DFT results

r2SCAN+rVV10 run on iPrOH adsorbed on hydroxylated wurtzite ZnO(10-10), with 3.0 terminal OH, 3.0 bridging OH and 3.0 H2O per nm², coverage 0.75 per nm², intact finished: adsorbate charge state from Bader charge analysis (net charge, electron gain negative) = -0.01 e, vacuum level shift upon adsorption = -0.15 eV
r2SCAN+rVV10 run on atomic O adsorbed on Cu(100), with half a layer of Cl in fourfold hollows (c(2×2)), areal density of adsorbates: 0.99 nm⁻² finished: adsorbate charge state from Bader charge analysis (net charge, electron gain negative) = -1.12 e, adsorbate-induced work-function shift, Δφ = 0.29 eV, adsorbate spin magnetic moment from Hirshfeld partitioning (absolute value) = 0.00 μ_B
rev-vdW-DF2 run on Rh(C2H4)F5 adsorbed on Al/Rh-terminated RhAl(110) (remark: some starts fell apart, so it may be short-lived) finished: sum of net atomic Bader charges over the adsorbate = -1.90 e, adsorption-induced work function change at a coverage of one adsorbate per 1.01 nm² = 0.41 eV, upper end of the adsorbate's harmonic vibrational spectrum = 3158 cm⁻¹
r2SCAN+rVV10 run on GaMe3 adsorbed on hydroxylated monoclinic HfO2(001), with 7.6 bridging OH per nm², coverage 0.95 per nm², intact finished: adsorbate charge state from Bader charge analysis (net charge, electron gain negative) = -0.04 e, vacuum level shift upon adsorption = 0.23 eV
rev-vdW-DF2 run on CF3C(O)O adsorbed on the Ru (0001) facet finished: sum of net atomic Bader charges over the adsorbate = -0.64 e, adsorption-induced work function change at a coverage of one adsorbate per 1.02 nm² = 0.31 eV, upper end of the adsorbate's harmonic vibrational spectrum = 1534 cm⁻¹
r2SCAN+rVV10 run on octafluorocyclobutane adsorbed on 4H-SiC(0001), with one H on each top Si atom, associative (non-dissociative) adsorption at 1.02 nm⁻² finished: adsorbate charge state from Bader charge analysis (net charge, electron gain negative) = -0.03 e, vacuum level shift upon adsorption = -0.04 eV
r2SCAN+rVV10 run on SiHMe3 adsorbed on bare Pt(111), associative (non-dissociative) adsorption at 0.94 nm⁻² (remark: at best metastable, as a reacted form is lower in r2SCAN+rVV10) finished: adsorbate charge state from Bader charge analysis (net charge, electron gain negative) = 0.05 e, adsorbate-induced work-function shift, Δφ = -0.30 eV
rev-vdW-DF2 run on Sc(CH3NCH2)(N(CH3)2) adsorbate on the Al/Sc-terminated (111) surface of Al3Sc finished: sum of net atomic Bader charges over the adsorbate = -0.53 e, adsorption-induced work function change at a coverage of one adsorbate per 1.16 nm² = -1.18 eV, upper end of the adsorbate's harmonic vibrational spectrum = 3001 cm⁻¹
rev-vdW-DF2 run on Mo(CH2CHCHCH2)(CH2CHCHCH) adsorbed on the Mo (110) facet finished: sum of net atomic Bader charges over the adsorbate = -2.07 e, adsorption-induced work function change at a coverage of one adsorbate per 1.12 nm² = -1.09 eV, upper end of the adsorbate's harmonic vibrational spectrum = 3043 cm⁻¹
r2SCAN+rVV10 run on SiMe3(NMe2) adsorbed on bare β-Ga2O3(010), associative (non-dissociative) adsorption at 0.73 nm⁻² (remark: the surface is metastable, as it has a lower form) finished: adsorbate charge state from Bader charge analysis (net charge, electron gain negative) = 0.20 e, vacuum level shift upon adsorption = -1.24 eV
r2SCAN+rVV10 run on Hf(NEtMe)4 adsorbed on bare CoSi2(111), ending in a Si-Co-Si trilayer, coverage 0.91 per nm², intact finished: adsorbate charge state from Bader charge analysis (net charge, electron gain negative) = -0.70 e, adsorbate-induced work-function shift, Δφ = -2.09 eV
rev-vdW-DF2 run on Ta(N(CH3)2)2 adsorbate on the Al-terminated Al3Ta(110) slab finished: sum of net atomic Bader charges over the adsorbate = -1.02 e, adsorption-induced work function change at a coverage of one adsorbate per 1.4 nm² = -0.78 eV, upper end of the adsorbate's harmonic vibrational spectrum = 2995 cm⁻¹
r2SCAN+rVV10 run on N2O on a Si0.5Ge0.5(100) slab with Si-bound OH and Ge-bound H on each dimer, on alternating sides of the row, associative (non-dissociative) adsorption at 0.82 nm⁻² (remark: one random arrangement of the alloy; at best metastable, as a reacted form is lower in r2SCAN+rVV10) finished: adsorbate charge state from Bader charge analysis (net charge, electron gain negative) = -0.02 e, vacuum level shift upon adsorption = 0.09 eV
r2SCAN+rVV10 run on SbCl3 adsorbate on the (101) surface of α-cristobalite SiO2 with a single silanol coverage of 4.9 per nm², associative (non-dissociative) adsorption at 0.61 nm⁻² finished: adsorbate charge state from Bader charge analysis (net charge, electron gain negative) = 0.00 e, vacuum level shift upon adsorption = 0.46 eV
r2SCAN+rVV10 run on atomic F adsorbed on hydroxylated hexagonal La2O3(0001), with 10.0 OH per nm², coverage 0.83 per nm² (remark: one of several forms of this termination; the surface is metastable, as it has a lower form) finished: adsorbate charge state from Bader charge analysis (net charge, electron gain negative) = -0.82 e, vacuum level shift upon adsorption = 0.65 eV, adsorbate spin magnetic moment from Hirshfeld partitioning (absolute value) = 0.00 μ_B
r2SCAN+rVV10 run on atomic O adsorbed on amorphous Ta2O5 with 4.7 OH per nm², coverage 0.79 per nm² (remark: one small patch, and a learned potential made the glass; the surface is metastable, as it has a lower form; a bond of the surface opens) finished: adsorbate charge state from Bader charge analysis (net charge, electron gain negative) = -0.54 e, vacuum level shift upon adsorption = 0.24 eV, adsorbate spin magnetic moment from Hirshfeld partitioning (absolute value) = 0.00 μ_B